First-principles data

rhombohedral Bi2Te3 (R-3m), Ta interstitial by r2SCAN+rVV10 (remark: the spin is unsure; a lower state may be missing) => local magnetic moment on the Ta atom in charge state +1, within its PAW sphere 0.99 μB